Simulation summary

LAK on r²SCAN geometries predicts that an H atom (neighbours Zn at 1.75 Å (which has 4 O), Zn at 1.90 Å (4 O); nearest O at 2.20 and 2.38 Å) with the most spin in its sphere at interstitial H (charge 0; as H on metal; nearest metals Zn at 1.7 Å, Zn at 1.9 Å, In at 2.7 Å, Ga at 3.1 Å and In at 3.3 Å) in amorphous In-Ga-Zn-O (In:Ga:Zn = 3:1:2) (remark: a learned potential made the glass; the structure isn't a minimum in HSE06; this form is never the stable one in HSE06) has a s-channel spin population in the atom's projector augmented-wave sphere of 0.212 electrons.
LAK on r²SCAN geometries predicts that an In atom (neighbours O at 2.01, 2.11, 2.20, 2.22 and 2.30 Å; nearest metal Ga at 3.13 Å; 4.67 Å from the defect) at an O vacancy (charge +1; the missing O was bonded to 1 In, 1 Ga and 1 Zn; nearest metals Ga at 1.9 Å, Zn at 2.3 Å, In at 2.5 Å, Zn at 3.2 Å and In at 3.4 Å) in InGaZnO4 with an amorphous structure (remark: a learned potential made the glass; it may ionize in a larger cell; this form is never the stable one in HSE06) has a s-channel spin population in the atom's projector augmented-wave sphere of 0.005 electrons, an α minus β p-electron population in the atom's PAW sphere of 0.003 electrons and a d-projected spin population within the atomic PAW sphere of 0.001 electrons.